Computed values

1. Ge2Sb4S3Te5 (Cm), Al_Ge defect (site 2 of 2), substituted fraction x = 1/6: rVV10 (remark: doubtful) total magnetic moment per cell 0.295 μB, maximum spin magnetic moment on a single atom 0.035 μB
2. Ba6ZrS8 (Fm-3m), As substituting for S (5-fold site), 1 in 16: r2SCAN total magnetic moment per cell 1 μB, maximum spin magnetic moment on a single atom 0.503 μB
3. YScN2 (R3m), neutral N interstitial, 48-atom cell: r2SCAN+D3(BJ) total magnetic moment per cell 1 μB
4. sodium chromium selenide NaCrSe2 (P-3m1), neutral v_Se defect, 36-atom supercell: PBEsol total magnetic moment per cell 29 μB, maximum spin magnetic moment on a single atom 3.251 μB
5. intermetallic Sc2CoAl3 (P63/mmc), neutral Co_Sc defect, 36-atom supercell: r2SCAN (remark: doubtful) total magnetic moment per cell 1.359 μB
6. gamma-tellurium(IV) oxide (P212121), P_O defect (next to 1 Te), 6.25% P-doped: MS0 total magnetic moment per cell 0.999 μB, maximum spin magnetic moment on a single atom 0.361 μB
7. orthorhombic LaInO3 (Pnma), As substituting for O (3-fold site), 1 in 24: EV93 total magnetic moment per cell 0.995 μB, maximum spin magnetic moment on a single atom 0.346 μB
8. orthorhombic molybdic oxide, Fe_Mo defect, 25% Fe-doped: EV93 total magnetic moment per cell 2.005 μB, maximum spin magnetic moment on a single atom 1.327 μB
9. CrBO4 (I-4), neutral B_i defect, 30-atom supercell: r2SCAN total magnetic moment per cell 8 μB, maximum spin magnetic moment on a single atom 2.940 μB
10. D03 Fe3Ga (Fm-3m), Sc substituting for Fe (next to 8 Fe), 1 in 24: MS1 total magnetic moment per cell 54.84 μB, maximum spin magnetic moment on a single atom 2.644 μB
11. indium gallium zinc oxide (R3m), Se_Ga defect, substituted fraction x = 1/4: r2SCAN total magnetic moment per cell 1 μB, maximum spin magnetic moment on a single atom 0.422 μB
12. K4NaAt5 (R-3m), neutral At_K defect (site 2 of 2), 30-atom supercell: r2SCAN total magnetic moment per cell 2 μB, maximum spin magnetic moment on a single atom 0.939 μB